DFT results

MS0 run on TiV2Ir (space group Ama2) finished: density of states within about 0.2 eV of the Fermi level = 0.733 states/eV per atom
DFT-r2SCAN run on HfZrZn4 (space group F-43m) finished: lattice constant a = 7.313 Å
DFT-HSE06 run on GaSc3O (space group P6_3/mmc) finished: density of states within about 0.4 eV of the Fermi level = 0.665 states/eV per atom
DFT-PBEsol run on NbNiP2 (space group P6_3/mmc), Ta-for-Nb substitution, sublattice concentration 1/8 finished: substitution energy = 0.23 eV
DFT-r2SCAN run on Al5N4P (space group I-4m2), neutral N vacancy defect (site 1 of 2), 50 atoms per supercell finished: mean outward shift of the defect site's first shell of neighbours = -0.033 Å, largest shift of a host atom = 0.281 Å
DFT-HSE06 run on Ni3Ti2Si4 (space group P-3m1) finished: calculated band gap = 0.00 eV
MACE-MPA-0 (machine-learned potential) run on RhRu3 (space group Imm2) (remark: without LO-TO splitting) finished: top optical phonon = 228 cm⁻¹
PET-OMAD-S (machine-learned potential) run on Ba4In2Te3Se5 (space group P1) finished: energy of formation = -1.25 eV per atom
PET-OMat-S (machine-learned potential) run on NiPt2Fe3 (space group C2/m) finished: volume = 13.2 Å³ per atom
DD-PBE0 run on ordered Cd0.5Zn1.5SnO4 (space group R-3m), neutral Cd-on-Sn antisite, 28 atoms per supercell (remark: doubtful) finished: calculated widest gap near the Fermi level = 1.089 eV
TASK run on Al2Zr2Si2C5 (space group R-3m), neutral Si-on-Zr antisite, 33 atoms per supercell finished: density of states within about 0.4 eV of the Fermi level = 0.135 states/eV per atom
DFT-r2SCAN run on BiCd2YO6 (space group R3), neutral Cd vacancy defect (site 2 of 2), 30 atoms per supercell finished: mean outward shift of the defect site's first shell of neighbours = 0.116 Å, largest shift of a host atom = 0.143 Å
r2SCAN+D3(BJ)-ATM run on Mo4V5 (space group I4/mmm), (110) surface plane, slab thickness = 6.4 Å finished: work function = 4.80 eV
DFT (LDA) run on Ti6Al7 (space group R-3m), neutral Al-on-Ti antisite (16-fold site), 52-atom cell finished: density of states within about 0.4 eV of the Fermi level = 0.659 states/eV per atom
DFT-r2SCAN run on GaCoRhNb (space group I-4m2), Sn-for-Ga substitution, 20% Sn doping finished: density of states within about 0.4 eV of the Fermi level = 0.602 states/eV per atom
DFT-PBEsol run on CuMgNaF6 (space group P312), (11-20) surface plane, slab thickness = 5.1 Å finished: surface energy = 0.57 J/m²
AM05 run on ZnNiPt2 (space group I4/mmm) finished: net moment = 0.24 μB per atom
DFT-r2SCAN run on NiFe2Mn (space group P3m1), (11-20) surface plane, slab thickness = 3.7 Å finished: net moment = 2.72 μB per atom
WC run on molybdenum (space group Im-3m) finished: density of states within about 0.4 eV of the Fermi level = 0.693 states/eV per atom
SG4 run on Sr3MgCu3 (space group P21/m), neutral Cu vacancy (9-fold site), 28-atom cell finished: density of states within about 0.4 eV of the Fermi level = 0.622 states/eV per atom
DFT (LDA) run on Sr2Ag2In (space group P4/mbm), (100) surface, 8.1 Å film finished: work function = 2.20 eV
vdW-DF3-opt1 run on GaAu5Sc6 (space group Cmmm), (010) surface plane, slab thickness = 7.1 Å finished: work function = 3.91 eV
DFT-HSE06 run on KSr2InBr6 (space group R3), Te substituting for Br (site 1 of 2), 1 in 18 finished: substitution energy = 2.38 eV
DFT (LDA) run on Sc2Ge2Te5 (space group R3m), neutral Ge interstitial, 36 atoms per supercell finished: density of states within about 0.4 eV of the Fermi level = 0.245 states/eV per atom